Simulation summary

The ligand transfer F* + TiCl4 → Cl* + TiFCl3, which hands Cl to a top Zr atom (originally bonded to 5 F and 3 O; already with 1 Cl in place of as many F) on F-covered monoclinic ZrO2(-111), 18.0 F atoms/nm² (in-plane supercell area: 1.33 nm2) was studied in RPBE//r2SCAN+rVV10 (remark: not checked against measurements; the starting surface has a lower form; the surface is metastable, as it has a lower form), where its energy of the most strongly bound state found relative to the separated reactants equals 0.70 eV. Within HSE06-D3(BJ)//r2SCAN+rVV10, the ligand transfer F* + GaCl3 → Cl* + GaFCl2, which hands Cl to a top Zn atom (originally bonded to 5 F) on (110) facet of ZnF2 (in-plane supercell area: 1.65 nm2) (remark: not checked against measurements) is found to have an energy of the most strongly bound state found relative to the separated reactants of -2.16 eV and a reaction energy from the deepest bound state found to the separated products of 2.28 eV.